According to r²SCAN on HSE06 geometries, a Ni substitutional on Ge in argutite (GeO2) (charge -1, spin 1/2, about D2h symmetry, nucleus: Ge with 6 O at 1.85 to 1.92 Å, 2.84 Å from the atom with the most spin, mean of 2 alike) has a quadrupole coupling eQVzz/h of ⁷³Ge of -19.8 MHz and a net spin on the atom (in its Voronoi cell) of 0.000 electrons.
At the r2SCAN level, an O atom (bonded to 1 Ga and 3 Zn; 2.92 Å from the defect) at an O vacancy holding two H (charge +2; as one H on metal and a hydroxyl; the missing O was bonded to 2 Ga and 1 Zn; nearest metals Ga at 1.8 Å, Ga at 1.9 Å, Zn at 2.6 Å, Zn at 3.2 Å and Ga at 3.4 Å) in amorphous oxide with a metal composition of In:Ga:Zn = 1:3:6 (remark: not checked against measurements; a learned potential made the glass; without the cell's charged background, about 0.2 eV higher per unit of positive charge; with the core hole its sign may differ) shows an initial-state O 1s binding-energy shift (relative to its element's mean in the defect-free film) of 0.57 eV and an initial-state O 1s binding-energy shift (relative to the same atom without the defect) of 0.17 eV.
At the HSE06 + one-dimensional multiphonon theory level, Os on Ti's site in rutile TiO2 in P42/mnm (net spin 1 μB at charge -1 and 0 μB at charge -2) (remark: the spin is unsure; depends on the cell's size; other routes probably dominate; such values missed their lab check badly, and real capture can be far faster) shows a direct multiphonon capture cross-section at 300 K (electron capture at charge -1) of 1.5e-17 cm², a direct multiphonon capture cross-section at 150 K (electron capture at charge -1) of 2.2e-17 cm², a direct multiphonon capture cross-section at 450 K (electron capture at charge -1) of 1.1e-17 cm², a direct multiphonon capture coefficient at 300 K (electron capture at charge -1) of 1.8e-10 cm³/s and an activation energy of the capture cross-section near 300 K (electron capture at charge -1) of -0.02 eV.
According to r2SCAN, wurtzite GaN with Ca on 8.33% of the cation sites and Si on 8.33% of the cation sites ((0001) film at 0% biaxial strain, one quasi-random Ga40Ca4Si4N48 cell) (remark: not checked against measurements) has a static permittivity perpendicular to c (at fixed strain) of 10.17 and a static permittivity along c (at fixed strain) of 11.10.